Computed values

compound, case, theory, remark, ⁹¹Zr anisotropic hyperfine coupling constant b (A∥ = a + 2b) [MHz]
monoclinic ZrO2, "substitutional Ti impurity at the Zr site, charge -1, spin 1/2, about C1 symmetry, nucleus: Zr with 7 O at 2.08 to 2.27 Å, 3.45 Å from the atom with the most spin", DD-PBE0 on HSE06 geometries, hardly checked against measurements for such a metal; the isotropic part lacks core polarization, 0.18